DFT results

Formula & Space group & Case & Method & Remark & Result & measured \\
\hline
rutile vanadium dioxide & P4$_{2}$/mnm, no. 136 & -1.5% [110] uniaxial strain & DFT-r2SCAN & - & lattice constant a 4.510 Å; c-axis length 2.851 Å; ρ$_{calc}$ 4.751 g cm⁻³; average nearest-neighbor distance 1.907 Å; shortest O–neighbor distance in the first coordination shell 1.900 Å; maximum distance from O to its first-shell neighbors 1.928 Å & unstrained VO2 (rutile, P42/mnm): a = 4.53, c = 2.869 Å (tetragonal high-temperature phase); unstrained VO2 (tetragonal, P42/mnm): density 4.65 g/cm³ (theoretical density) \\
Lu2S3 & R-3m & +2% biaxial strain in the (0001) plane, other dimensions held & r²SCAN+rVV10 & - & average electron effective mass 0.65 m0 & - \\
Sr2CoH5 & I4mm & - & DFT-r2SCAN & - & orientationally averaged effective hole mass (harmonic average) 1.772 m0; Hill-averaged shear modulus G$_{H}$ 32.12 GPa; Hill-averaged Young's modulus 78.43 GPa; elastic stiffness constant C$_{11}$ 84.00 GPa; elastic stiffness constant C$_{12}$ 34.62 GPa & - \\
Zr2NiPt & Pmc21 & - & MACE-MPA-0 (machine-learned potential) & - & average volume per atom 18.2 A^3/atom & - \\
BaNiPb3 & I4mm & - & DFT-HSE06 & - & heat of formation -0.36 eV atom⁻¹ & - \\
Ge$_{6}$HfNi$_{6}$ & P6/mmm, no. 191 & (0001)-plane biaxial strain: +0.75% & r²SCAN+SOC & - & average volume per atom 13.4 A^3/atom & - \\
AlAuGeSe$_{4}$ & I$\bar{4}$, no. 82 & - & PET-OMAD-S (machine-learned potential) & - & Hill-averaged shear modulus G$_{H}$ 20.82 GPa; Hill-averaged Young's modulus 52.85 GPa; elastic stiffness constant C$_{11}$ 53.80 GPa; elastic stiffness constant C$_{12}$ 29.14 GPa; elastic stiffness constant C$_{13}$ 29.72 GPa; elastic stiffness constant C$_{33}$ 59.07 GPa & - \\
HfO$_{6}$Sn$_{2}$ & P$\bar{3}$1m, no. 162 & - & DFT-r2SCAN & - & ρ$_{calc}$ 7.835 g cm⁻³; average nearest-neighbor distance 2.074 Å; lattice constant a 5.257 Å; c-axis length 4.534 Å; mean distance between the hafnium site and the 6 closest atoms 2.103 Å & - \\
In$_{3}$Ir$_{4}$Pb$_{3}$ & P2/m, no. 10 & - & SCAN & - & electronic density of states near the Fermi level (within about 0.2 eV) 0.385 states/eV per atom & - \\
Co$_{5}$Sc & P6/mmm, no. 191 & - & MACE-MPA-0 (machine-learned potential) & - & average volume per atom 13.0 A^3/atom & - \\
N$_{2}$PbZr & R$\bar{3}$m, no. 166 & - & DFT-HSE06 & without LO-TO splitting & maximum zone-center phonon frequency (no LO-TO splitting) 569 cm-1 & - \\
C$_{7}$H$_{6}$ClNO$_{2}$ & P$\bar{1}$, no. 2 & at 3 gigapascals & HSE06+D3 & - & computed E$_{g}$ (direct) 4.472 eV & - \\